Computed values

Within ωB97X-D3(BJ), gaseous Ga(CH3N(CH3)NH)(CH3)2 is found to have a dipole moment of 0.69 D.

Within ωB97X-D3(BJ), gaseous RuO(CH3O)F3 is found to have a dipole moment of 3.63 D.

Within rev-vdW-DF2, gaseous Rh(C8H13O3)3 (C8H13O3 has SMILES CC([O-])=CC(=O)OC(C)(C)C) (from the crystal with space group P21/c, 4 formula units per primitive cell, hypothetical packing copied from the Fe analogue) is found to have a dipole moment of 3.43 D and a mean distance between bonded rhodium and oxygen atoms of 2.006 Å.

Within ωB97X-D3(BJ), gaseous HfCl2F2 is found to have a dipole moment of 0.01 D.

Within rev-vdW-DF2, gaseous Ga2(C8H5F3NO)2(OtBu)4 (C8H5F3NO has SMILES [O-]C(=Cc1ccccn1)C(F)(F)F) (from the crystal with space group P21/c, 4 formula units per primitive cell, hypothetical packing copied from the Al analogue) is found to have a dipole moment of 6.19 D, a mean distance between bonded gallium and oxygen atoms of 1.931 Å and a mean distance between bonded gallium and nitrogen atoms of 2.109 Å.

gaseous Rh(hfac)(NH2)2(CO)2 (hfac: hexafluoroacetylacetonate) was studied in ωB97X-D3(BJ) (remark: a species has a lower, rearranged form), where its dipole moment equals 2.60 D.

Within ωB97X-D3(BJ), gaseous RuH(PhEt)(CH3) (PhEt: ethylbenzene) is found to have a dipole moment of 3.03 D.

Within ωB97M-V without VV10//ωB97X-D3(BJ), gaseous ZrCl3(dmae) (name: trichloro(2-dimethylaminoethoxo)zirconium) is found to have a dipole moment of 7.15 D.

Within ωB97M-V without VV10//ωB97X-D3(BJ), gaseous Hf(OMe)3(OSiMe3) (name: trimethoxo(trimethylsiloxo)hafnium) is found to have a dipole moment of 0.90 D.

gaseous Fe(C5H7O3)3 (C5H7O3 has SMILES COC(=O)C=C(C)[O-]) (from the crystal with space group P-1, 2 formula units per primitive cell, hypothetical packing copied from the Al analogue) was studied in rev-vdW-DF2, where its dipole moment equals 2.51 D, its lowest harmonic frequency equals 23 cm⁻¹ and its mean distance between bonded iron and oxygen atoms equals 2.025 Å.

gaseous RuOF2I2 was studied in ωB97X-D3(BJ), where its dipole moment equals 3.02 D.

gaseous Hf(CH3O)3(CH3S) was studied in ωB97X-D3(BJ), where its dipole moment equals 2.92 D.

Within ωB97X-D3(BJ), gaseous TiH3Br is found to have a dipole moment of 0.68 D.

gaseous CrO(NH2)(OH)Cl2 was studied in ωB97X-D3(BJ) (remark: spin-contaminated; hybrids probably favor this open-shell state too much), where its dipole moment equals 4.38 D.

Within ωB97M-V without VV10//ωB97X-D3(BJ), gaseous Pt(CO)3(PMe3) (name: tricarbonyl(trimethylphosphine)platinum) is found to have a dipole moment of 4.64 D.

Within ωB97X-D3(BJ), gaseous Re(N(CH3)2)Cl4 is found to have a dipole moment of 5.64 D.

gaseous YC14H19O, the monomer of Y2(OtBu)2(C5H5)4 (from the crystal with space group P21/c, 2 formula units per primitive cell, hypothetical packing copied from the Er analogue) was studied in rev-vdW-DF2, where its dipole moment equals 0.25 D.

Within ωB97X-D3(BJ), gaseous Ru(CH3S)Cp(CO)2 is found to have a dipole moment of 4.64 D.

Within ωB97X-D3(BJ), gaseous TaH2(NH2NH)Cp2 is found to have a dipole moment of 3.73 D.

gaseous Ru(SiF2CH3)Cp(CO)2 was studied in ωB97X-D3(BJ), where its dipole moment equals 3.57 D.

gaseous Os(C5Me5)(C11H11) (C11H11 has SMILES Cc1ccc(C)[c-]2cccc12) (from the crystal with space group P21/c, 4 formula units per primitive cell, hypothetical packing copied from the Ru analogue) was studied in rev-vdW-DF2, where its dipole moment equals 1.32 D and its mean distance between bonded osmium and carbon atoms equals 2.203 Å.

Within ωB97X-D3(BJ), gaseous Ru(Si(OH)3)2(cymene) (cymene: p-cymene) is found to have a dipole moment of 2.31 D.

Within ωB97M-V without VV10//ωB97X-D3(BJ), gaseous BPhCl2 (name: dichloro(phenyl)borane) is found to have a dipole moment of 2.33 D.

Within ωB97X-D3(BJ), gaseous CoH(OH)Cl2 (remark: a species has a lower, rearranged form) is found to have a dipole moment of 2.14 D.

gaseous MgCp(OtBu) (name: (tert-butoxo)(cyclopentadienyl)magnesium) was studied in ωB97M-V without VV10//ωB97X-D3(BJ), where its dipole moment equals 1.26 D.

Within ωB97X-D3(BJ), gaseous Ru(HCOO)F4 is found to have a dipole moment of 4.01 D.

gaseous Pt(cod)Cl2 (cod: 1,5-cyclooctadiene) was studied in ωB97X-D3(BJ), where its dipole moment equals 8.92 D.

Within ωB97X-D3(BJ), gaseous BBr2OC(CH3)(O) is found to have a dipole moment of 2.90 D.

Within ωB97X-D3(BJ), gaseous MoO2((CH3)3CNH)F is found to have a dipole moment of 4.78 D.

gaseous In(CH3N(CH3)NH)F2 was studied in ωB97X-D3(BJ), where its dipole moment equals 4.46 D.

Within ωB97X-D3(BJ), gaseous Nb(N(CH3)2)4Cl is found to have a dipole moment of 4.09 D.

gaseous C3H12BN (SMILES [BH3-][NH2+]CCC) (from the crystal with space group P21/c, 4 formula units per primitive cell) was studied in rev-vdW-DF2, where its dipole moment equals 5.79 D, its lowest harmonic frequency equals 86 cm⁻¹ and its mean distance between bonded boron and nitrogen atoms equals 1.634 Å.